Simulation summary

Crystal & Symmetry & Method & V/N [Å3/atom] \\
\hline
CsBaHgF6 & Imma & r²SCAN & 21.2 \\
C$_{22}$H$_{26}$CdCl$_{2}$N$_{6}$O$_{12}$ & P$\bar{1}$, #2 & r2SCAN+rVV10 & 9.4 \\
AgCu$_{2}$MgO$_{2}$(SeO$_{4}$)$_{2}$ & P1, #1 & r2SCAN+U & 13.4 \\
HfZn$_{16}$ & Cmcm, #63 & r²SCAN & 14.8 \\